Crystal, Symmetry, System, Theory, "HSE06 band gap of the underlying bands, including spin–orbit coupling [eV]"
NaMoO2, P-1, "temperature: 900, bands: hse06, carriers: electrons, doping: 19", r²SCAN's bands fitted to HSE06's (with spin-orbit coupling), 1.88
stannite Cu2HgSiTe4, I-42m, "temperature: 300, bands: hse06, carriers: holes, doping: 19", r²SCAN's bands fitted to HSE06's (with spin-orbit coupling), 0.65
Te8S, C2, "temperature: 900, bands: hse06, carriers: electrons, doping: 19", r²SCAN's bands fitted to HSE06's (with spin-orbit coupling), 1.11
Bi1 Sb1 Te4, Cm, "temperature: 600, bands: hse06, carriers: electrons, doping: 19", r²SCAN's bands fitted to HSE06's (with spin-orbit coupling), 0.26